We ran GFN1-xTB (tight binding) on trigonal W2Mo2S7Se (space group P3m1, #156) (under biaxial strain of -1.5% in the (0001) plane) (remark: doubtful: it relaxed to a cell whose proportions differ from the given one's by over 8%) and found that its ΔE vs. the undeformed cell is 5.243 meV atom⁻¹ and its average in-plane stress (tensile positive) is -3.279 GPa. When tetragonal SnGeO4 (space group I-4m2, #119) (under biaxial strain of +1% in the (001) plane) is calculated with PBEsol, the ΔE vs. the undeformed cell is 1.600 meV atom⁻¹ and the average in-plane stress (tensile positive) is 2.322 GPa. We ran GFN1-xTB (tight binding) on trigonal Al2PAs (space group P3m1, #156) (-1.5% uniaxial deformation along [0001]) and found that its ΔE vs. the undeformed cell is 1.865 meV atom⁻¹ and its applied uniaxial stress (σ > 0 for tension) is -1.853 GPa. We ran PET-OMAD-S (machine-learned potential) on rhombohedral HgZn5S4Te2 (space group R3, #146) (under +1.5% shear between [11-20] and [0001]) and found that its ΔE vs. the undeformed cell is 0.335 meV atom⁻¹ and its stress in shear is 0.316 GPa.